Computed values

Within DFT (PBE), a neutral tellurium antisite on the phosphorus site (Te_P) (next to 4 Ti and 2 Zr) in a sheet of TiZrPTe2 (20-atom cell) is found to have a mean density of states in a window of roughly ±0.4 eV centred on E_F of 0.501 states/eV per atom.